PBEsol on HSE06 geometries predicts that B on Ge's site next to a vacancy of Ge in diamond-cubic Ge (Fd-3m) (at the measured lattice, charge 0, spin 1/2, about Cs symmetry, nucleus: Ge with 4 Ge at 2.44 to 2.47 Å, 4.11 Å from the atom with the most spin, mean of 2 alike) (remark: sensitive to the k-mesh) has a net spin within the atom's Voronoi cell of 0.032 electrons.
scalar-relativistic r²SCAN gives a pair of neutral C and Mn atoms in vacuum (unrestricted formalism, lowest electronic state obtained) a ⟨S^2⟩ at 1.4 Å separation of 3.93.
r²SCAN+rVV10 gives the reaction Si3H8(g) → Si3H7* + H* (dissociative adsorption) at the two atoms of one dimer (bare Si and bare Si) on clean Si(001)-2×1 (2.36 nm² cell) (remark: this method missed its lab check on barriers; a lower path may exist) an E$_{a}$ from the adsorbed state of 0.17 eV, a saddle-point energy relative to the separated reactants of -0.60 eV, a reverse activation energy of 2.08 eV and an energetic span δE, max(E$_{j}$ − E$_{i}$) with state j after state i of 0.17 eV.
CCSD(T)//ωB97X-D3(BJ) predicts that the gas-phase electron-impact dissociative ionization e + SiF$_{2}$Cl$_{2}$ → SiFCl$_{2}$⁺ + F + 2e (remark: not checked against measurements) has a thermochemical threshold E$_{th}$(0 K) of 14.95 eV.
harmonic transition-state theory on rev-vdW-DF2 predicts that CHC(O)CF(O)O* → CHCO* + OCFO* on Cu(111) (remark: this method missed its lab check on barriers) has a decadic logarithm of the forward rate coefficient in s⁻¹ at 200 °C of 8.1, a decadic logarithm of the forward rate coefficient in s⁻¹ at 300 °C of 8.9, a decadic logarithm of the forward rate coefficient in s⁻¹ at 400 °C of 9.5 and a log10 of the reverse rate coefficient in s⁻¹ per surface site at 300 °C, for unit coverages of the reacting species of -6.3.
HSE06 hybrid DFT gives tetragonal ZrO$_{2}$ (P42/nmc) whose cation sites are 12.5% Al and 6.25% Ti and whose O sites are 3.12% vacant for charge compensation (zero external stress, random alloy modelled by one Zr$_{26}$Al$_{4}$Ti$_{2}$O$_{62}$ SQS) (remark: not checked against measurements; the tetragonal cell is distorted, and is tetragonal only on average) an orientationally averaged ε$_{∞}$ of 4.44.
PBE0-D3(BJ)/SMD//B3LYP-D4 gives OH⁻ attack in water that cleaves the Si–O bond of Si(OH)$_{3}$-OGe(OH)$_{3}$ (a molecular model of SiGe oxide) (microsolvated by 3 extra waters, 1 mol/L etchant, associative route) (remark: this method missed its lab check) a relative Gibbs energy of the pre-reactive complex (25 °C, separated reactants as zero) of -30.4 kJ/mol, a ΔG at 25 °C from the separated reactants to the first transition state (Si–O bond formation with hydrogen transfer) of 22.5 kJ/mol, a relative Gibbs energy of the intermediate adduct (25 °C, separated reactants taken as zero) of -0.1 kJ/mol, a Gibbs energy at 25 °C of the second transition state, where the silicon–oxygen bond breaks, referenced to infinitely separated reactants of 19.8 kJ/mol and a Gibbs free energy of the product complex relative to the separated reactants at 25 °C of -24.6 kJ/mol.
LAK on r²SCAN geometries predicts that an In atom (neighbours O at 2.06, 2.12, 2.15, 2.17 and 2.23 Å; nearest metal In at 3.16 Å; 3.5 Å from the defect) at interstitial H (charge +1; as a hydroxyl; nearest metals In at 2.6 Å, In at 2.6 Å, In at 2.7 Å, In at 3.2 Å and In at 3.5 Å) in amorphous In-Ga-Zn oxide (In:Ga:Zn = 4:1:1) (remark: such values missed their lab check, which had only other elements; a learned potential made the glass; the structure isn't a minimum in HSE06) has a C_Q(¹¹⁵In) of 310 MHz and an EFG tensor asymmetry of 0.39.
PBE0-D3(BJ)//ωB97X-D3(BJ) gives an intermediate of the gas-phase oxidative addition Ru(acac)2(CO) + SiH4 → RuH(SiH3)(acac)2(CO) (singlet, with both the old and the new bonds; acac: acetylacetonate) (remark: not checked against measurements) a ΔH(298 K) relative to separated reactants of -75.6 kJ/mol.
PBEsol (partly with r²SCAN force constants) + T-matrix and Boltzmann transport gives the point defect Ge$_{\mathrm{Be}}$ in bromellite (beryllium monoxide) (1E20 defects/cc, defect charge +2, free-carrier scattering off) (remark: the same calculation in r2SCAN missed its lab check on dopants that give free carriers; the defect's scattering is probably a little low) an average phonon-defect scattering rate at 3 THz of 6.8 ns⁻¹, an average phonon-defect scattering rate at 4 THz of 56 ns⁻¹, an average phonon-defect scattering rate at 6 THz of 300 ns⁻¹, an average phonon-defect scattering rate at 8 THz of 92 ns⁻¹, an average phonon-defect scattering rate at 12 THz of 91 ns⁻¹ and an average phonon-defect scattering rate at 16 THz of 160 ns⁻¹.
DFT-LDA gives (Na, Ga)-codoped ZnO in the rocksalt structure (25% and 25% of cation sites, respectively) (zero external stress, random alloy modelled by one Zn$_{24}$Na$_{12}$Ga$_{12}$O$_{48}$ SQS) (remark: not checked against measurements) a lattice parameter a of 4.253 Å.
r²SCAN+rVV10//rev-vdW-DF2 gives the elementary step MoF$_{6}$* + * → MoF$_{5}$* + F* on tetragonal MoSi$_{2}$(112) with Si termination (remark: this method puts whole depositions too far uphill) a reaction energy relative to isolated adsorbed species, without coadsorbate interactions of -1.44 eV.
r²SCAN+rVV10 gives the reaction O-H* + HfCp(NMe2)3 → O-Hf(C5H5)(NMe2)2* + HNMe2 (HfCp(NMe2)3 = (cyclopentadienyl)tris(dimethylamido)hafnium) at a full inhibitor layer of butyltrihydroxysilane (bound by Si(nBu)(OH)3 + H* → SiC4H11O2* + H2O; 2.8 per nm²) on amorphous SiO$_{2}$ surface bearing 4.1 OH groups per nm² (simulation cell cross-section 1.45 nm²) (remark: an unconfirmed saddle; one patch of a glass that a learned potential made; the slab has a lower form) a q$_{Bader}$ of the reacting O atom at the transition state of -1.59 e, a q$_{Bader}$ of the reacting H atom at the transition state of 0.49 e, a q$_{Bader}$ of the reacting Hf atom at the transition state of 2.38 e and a q$_{Bader}$ of the reacting N atom at the transition state of -1.20 e.
GGA-PBEsol predicts that cubic iridium (Fm-3m) (isobaric, 8 GPa hydrostatic pressure) has a lattice parameter a of 3.805 Å.
ωB97M-V/SMD//B3LYP-D4 gives the first transition state in the aqueous cleavage of the Si-O bond of Si(NH2)2(OH)-OSiH3 (a cluster model of silicon oxynitride) by acid hydrolysis with H3O⁺ (3 further explicit waters, etchant at 1 mol/L, associative path; at this point: Si-O forms) a Wiberg bond index (WBI) for the Si-O bond to the departing group of 0.72, a central Si atomic charge (IAO) of 1.84 e, an IAO atomic charge on the departing O atom of -1.01 e and a Si-O WBO (bond being formed) of 0.21.
optB88-vdW//rev-vdW-DF2 gives (CH$_{3}$)$_{3}$CN adsorbed on the Mo(321) surface (remark: the same calculation in rev-vdW-DF2 missed its lab check) a formation energy referenced to gas-phase CH$_{4}$, NH$_{3}$ and H$_{2}$ of 0.74 eV.
r²SCAN+rVV10 predicts that polar orthorhombic (Pca21) Hf0.5Zr0.5O2 with Ce on 6.25% of the cation sites (clamped to the polar phase's (111) plane at +2% biaxial strain, in its own lowest orientation, one quasi-random Hf15Zr15Ce2O64 cell) (remark: not checked against measurements) has a min(a$_{pc}$, b$_{pc}$, c$_{pc}$) of 5.113 Å, an intermediate pseudocubic lattice parameter of 5.126 Å and a max(a$_{pc}$, b$_{pc}$, c$_{pc}$) of 5.315 Å.
r²SCAN+rVV10 predicts that halite-type Ga$_{0.75}$Sc$_{0.25}$N with lutetium replacing 12.5% of the host cations (zero external stress, random alloy modelled by one Ga$_{30}$Sc$_{12}$Lu$_{6}$N$_{48}$ SQS) has an average Bader charge of Ga of 1.68 e, an average Bader charge of Sc of 1.92 e, an average Bader charge of Lu of 1.97 e and an average Bader charge of N of -1.78 e.
transition-state theory with Eckart tunneling on r²SCAN-D4//ωB97X-D3(BJ) predicts that the gas-phase reaction Ru(chd)(CO)2 + C6H5OH → RuH(OC6H5)(chd)(CO)2 (second reactant: a molecular model of a phenolic hydroxyl; surface modeled: an oxidised carbon mask, or a resist; chd: 1,3-cyclohexadiene) (remark: not checked against measurements) has a log10 k at 100 °C (high-pressure limit, k in cm³ molecule⁻¹ s⁻¹) of -25.4, a log10 k at 200 °C (high-pressure limit, k in cm³ molecule⁻¹ s⁻¹) of -23.5, a log10 k at 300 °C (high-pressure limit, k in cm³ molecule⁻¹ s⁻¹) of -22.3 and a log10 k at 400 °C (high-pressure limit, k in cm³ molecule⁻¹ s⁻¹) of -21.4.
r²SCAN+rVV10 predicts that an unsupported 8-cation-layer HfO$_{2}$ (100) slab cleaved from the tetragonal P42/nmc phase (planes indexed using lattice constants 3.6, 3.6, 5.2 Å, after adsorption of 1 HCl on each face of the 37 Å² cell) (remark: not checked against measurements; sensitive to the arrangement of H) has an unsigned vacuum potential jump ΔV$_{vac}$ between opposite faces of 0.00 eV.
a mean-field microkinetic model on optB88-vdW//rev-vdW-DF2 (worse than guessing on published processes) predicts that the thermal ALD cycle MoF$_{5}$ → purge → SiH$_{2}$I$_{2}$ → purge for Mo$_{3}$Si on the Si-terminated (110) surface of Mo$_{3}$Si (doses: 10 Pa for 2 s then 100 Pa for 10 s, with 5 s purges) (remark: this model missed its lab check; growth from the precursor alone may be false; some by-products' volatility is assumed; saturation is unsure, as dense layers rebuild the surface; self-limited growth, off the film's composition; the amount may depend on the film's assumed reach) has a net areal density of Mo atoms added per cycle at 300 °C of 14 atoms/nm², a net areal density of Si atoms added per cycle at 300 °C of 29 atoms/nm², a net areal density of Mo atoms added per cycle at 400 °C of 19 atoms/nm² and a net areal density of Si atoms added per cycle at 400 °C of 37 atoms/nm².
ωB97M-V//ωB97X-D3(BJ) predicts that the gas-phase DI process e⁻ + FeI(CO)$_{2}$ → 2e⁻ + FeI(CO)⁺ + CO (remark: not checked against measurements) has a thermochemical threshold E$_{th}$(0 K) of 8.77 eV.
DD-r²SCAN predicts that the point defect V$_{\mathrm{As}}$ in cubic boron monoarsenide (lowest-energy configuration for each charge state) (remark: the same atoms are lower as another defect; the spin is unsure; not checked against measurements) has a min eig(P$_{ij}$), elastic dipole tensor, q = -1, E$_{F}$ − E$_{VBM}$ = 0 (positive for expansion) of -4.9 eV, an elastic dipole P$_{mid}$ (intermediate eigenvalue, positive for outward expansion of the crystal), charge -1, E$_{F}$ = VBM of -0.6 eV and a largest principal elastic dipole component, q = -1, Fermi level referenced to and set at the VBM (positive sign for lattice dilation) of -0.6 eV.
transition-state theory on ωB97M-V//r²SCAN+rVV10 predicts that the reaction N-H* + Ru(EtCp)(dmpd) → N-Ru(EtCp)* + Hdmpd (Ru(EtCp)(dmpd) = (2,4-dimethylpentadienyl)(ethylcyclopentadienyl)ruthenium) at a full inhibitor layer of acetic acid (bound by AcOH + NH2* → C2H3O2* + NH3; 4.3 per nm²) on a-Si$_{3}$N$_{4}$ with 4.3 NH$_{2}$/nm² and 4.3 NH/nm² (10 Pa gas pressure, 1.16 nm² cell) (remark: not checked against measurements; its edge-sharing tetrahedra may be unusually reactive; one patch of a glass that a learned potential made; the slab has a lower form; with estimated vibrations) has an Arrhenius activation energy for desorption of the gaseous product at 250 °C of 1.03 eV and a lg(k$_{des}$/s⁻¹) for gaseous product desorption, T = 250 °C of 10.1.
r²SCAN-D4//ωB97X-D3(BJ) gives the gas-phase electron-impact dissociative ionization e + TeCl(NH$_{2}$) → Te(NH$_{2}$)⁺ + Cl + 2e (remark: not checked against measurements; a ground state's spin is unsure) a thermochemical threshold E$_{th}$(0 K) of 10.85 eV.
r2SCAN meta-GGA gives N on O's site in amorphous InGaZnO4 of low density (4.75 g/cm³) (charge -1, as a nitride ion, with N bonded to Zn at 2.09 Å, In at 2.17 Å, In at 2.18 Å, In at 2.29 Å) (remark: a learned potential made the glass) a maximum harmonic wavenumber ν̃_max of the defect atoms, host held fixed of 543 cm-1 and an AIM charge q(N) of that atom of -1.47 e.
PBEsol on r²SCAN geometries gives a single interstitial Fe atom in a-SiO$_{2}$ (averaged over the lowest-energy site in each cell) (remark: not checked against measurements; a learned potential made the glass; inside a band) a (+3/+2) defect level above the top of the valence band of -0.90 eV.
ωB97M-V//ωB97X-D3(BJ) predicts that dissociative electron attachment to gas-phase PtCl yielding Cl⁻ and Pt (remark: not checked against measurements; a ground state's spin is unsure) has a thermochemical threshold E$_{th}$(0 K) of -0.18 eV.
r2SCAN meta-GGA predicts that the point defect Cl$_{\mathrm{C}}$ in 4H-carborundum (at a hexagonal (h) C lattice site, total spin moment 1 μB in the +2 charge state and 0 μB in the +1 charge state) (remark: the spin is unsure; such barriers missed their lab check, and real ones can be far lower) has a classical hole capture barrier at charge +1 from the configuration coordinate diagram of 0.92 eV and a Marcus hole-capture barrier, q = +1 of 1.57 eV.
optB88-vdW//rev-vdW-DF2 gives the breakup of surface-bound CH$_{3}$OH into surface-bound CH$_{3}$O and H fragments on (021)-oriented, Si-terminated C49 TiSi$_{2}$ (crystal axes chosen so that a < c < b) (remark: the same calculation in rev-vdW-DF2 missed its lab check) a transition-state energy relative to the adsorbed reactant of 0.38 eV and a saddle-point energy with respect to the gaseous reactant of -0.13 eV.
optB88-vdW//rev-vdW-DF2 predicts that CH2OH adsorbed on Rh(111) precovered with 3.0 CH2CHCH2 per nm² (1.01 nm² cell) (remark: the same calculation in rev-vdW-DF2 missed its lab check on clean surfaces) has a formation energy referenced to gas-phase CH$_{4}$, H$_{2}$O and H$_{2}$ of 1.09 eV and an E$_{ads}$ − E$_{ads}$(clean surface), positive if weaker of 0.21 eV.
GGA-PBEsol predicts that the point defect Si$_{\mathrm{Zn}}$ in zinc monoxide (charge state +2) has a Si self-force constant along the softest principal axis of 35.7 eV/Å², an intermediate principal value of the onsite force-constant tensor Φ$_{ii}$ of the silicon atom of 36.8 eV/Å² and a maximum principal value of the onsite force-constant tensor Φ$_{ii}$ of the silicon atom of 36.8 eV/Å².